Computed values

compound	space group	functional	result	measured
GeS2	P63mc	vdW-DF-cx	volumetric mass density 3.88 g/cm3; formation energy with respect to competing phases 61 meV per atom	GeS2 (orthorhombic, Fdd2): density 3.01 g/cm³
Nb3VO8	Cmmm	r²SCAN+U	volumetric mass density 5.49 g/cm3; formation energy with respect to competing phases 13 meV per atom	-
Ba24Sr11YbO36	Pmm2	r2SCAN	volumetric mass density 5.85 g/cm3; formation energy with respect to competing phases 24 meV per atom; cohesive energy E_c 5.21 eV per atom; Fermi-level density of states 0.13 per eV per atom	-
Au2Sb3	P63/mmc	r²SCAN+D4	volumetric mass density 10.02 g/cm3; formation energy with respect to competing phases 123 meV per atom; Fermi-level density of states 0.51 per eV per atom	-
MgP4O6Cl10	P-1	r²SCAN+rVV10	volumetric mass density 2.13 g/cm3; formation energy with respect to competing phases -16 meV per atom; cohesive energy E_c 3.85 eV per atom	density 2.04 g/cm³ (single crystal, X-ray density, X-ray diffraction)
ErNiAl2	Cmcm	r2SCAN	volumetric mass density 6.75 g/cm3; formation energy with respect to competing phases -35 meV per atom; Fermi-level density of states 0.39 per eV per atom	-
Cs2In7Sb	P-4m2	r²SCAN+rVV10	volumetric mass density 6.13 g/cm3; formation energy with respect to competing phases 41 meV per atom; cohesive energy E_c 2.54 eV per atom; Fermi-level density of states 0.42 per eV per atom	-
Li3Ir2Al4	P-3m1	r2SCAN	volumetric mass density 6.87 g/cm3; formation energy with respect to competing phases 16 meV per atom; cohesive energy E_c 4.39 eV per atom; Fermi-level density of states 0.38 per eV per atom	-
IrNb15S32	P1	r2SCAN	volumetric mass density 4.35 g/cm3; formation energy with respect to competing phases 42 meV per atom; cohesive energy E_c 5.26 eV per atom; Fermi-level density of states 0.16 per eV per atom	-
ferroelectric LiNbO3	R3c	r2SCAN	volumetric mass density 4.64 g/cm3; formation energy with respect to competing phases -27 meV per atom; cohesive energy E_c 6.10 eV per atom	density 4.64 g/cm³ (trigonal 3m, single crystal)
USc2Ni9	R-3m	r2SCAN	volumetric mass density 8.97 g/cm3; formation energy with respect to competing phases -17 meV per atom; cohesive energy E_c 4.99 eV per atom; Fermi-level density of states 0.84 per eV per atom	-
Sc5Hf5Ge6	Amm2	r2SCAN	volumetric mass density 8.24 g/cm3; formation energy with respect to competing phases 31 meV per atom; cohesive energy E_c 5.50 eV per atom; Fermi-level density of states 0.70 per eV per atom	-